HSE06 gives Li2O in Fm-3m, No. 225 (+0.8% biaxial strain in the (110) plane) a calculated direct gap E_g,dir of 7.037 eV.

r2SCAN predicts that Ti2Ru4RhAl3 in P4mm has a resistivity ρ at 300 K of 16 micro-ohm cm.

vdW-DF3-opt2 predicts that NbRu5Al4 in P4/mmm, No. 123 (remark: doubtful: it includes the strain energy of another functional's geometry) has a ΔH_f of -0.6 eV per atom.

r2SCAN gives MgVRh2 in P4/mmm, No. 123 a frequency of the lowest Γ-point optical mode (negative values denote imaginary frequencies) of 100.5 cm-1.

PBEsol predicts that Ba2SrCu3O6 in C2/m, No. 12 has a frequency of the lowest Γ-point optical mode (negative values denote imaginary frequencies) of 101.8 cm-1.

PBEsol predicts that ZnSiN2 in P3m1, No. 156 (-0.75% uniaxial strain along [11-20]) has a calculated direct gap E_g,dir of 0.759 eV.

PBEsol+DMFT gives BaCrF6 in R-3m, No. 166 a largest persistent d-electron local moment in the paramagnet of 1.965 Bohr magnetons and a max. instantaneous d moment of 2.208 Bohr magnetons.

optB88-vdW predicts that CuAuCdSiTe4 in I-4, No. 82 has an atomic volume of 31 Å³/atom.